DFT results

Ag2CaSiS4 (space group #23), H_i
functional: r2SCAN+rVV10, against HSE06's band edges
defect's donor level, below the conduction-band bottom: 1.40 eV
defect's acceptor level, above the valence-band top: 0.03 eV
defect's deepest level, from the nearer band edge: 0.03 eV
formation energy of interstitial H⁺ at the valence-band top: 1.53 eV

Zn3BePoTe3 (space group R3m), interstitial H
functional: r2SCAN+rVV10, against HSE06's band edges
defect's donor level, below the conduction-band bottom: 1.66 eV
defect's acceptor level, above the valence-band top: 0.15 eV
defect's deepest level, from the nearer band edge: 0.15 eV
formation energy of interstitial H⁺ at the valence-band top: 1.57 eV

ZnHoPO (space group #166), H_i
functional: r2SCAN, against HSE06's band edges
remark: 4f levels left out
defect's donor level, below the conduction-band bottom: 1.76 eV
defect's acceptor level, above the valence-band top: 0.15 eV
defect's deepest level, from the nearer band edge: 0.15 eV

PaInRa2O6 (space group #225), K_Ra
functional: r2SCAN, against HSE06's band edges
defect's donor level, below the conduction-band bottom: 4.95 eV
dopant acceptor level above the valence-band top: 0.23 eV
defect's deepest level, from the nearer band edge: 0.23 eV